formula, symmetry, theory, remark, ΔH_f [eV per atom]
MgCdZnS3, P63mc, r²SCAN, -, -1.14
TiPdZn2, F-43m, PBEsol, -, -0.42
SnSi4Ge4C, Cm, PBEsol, -, 0.20
Sc2Pt2Se7, Fd-3m, LDA, doubtful: it includes the strain energy of another functional's geometry, -0.87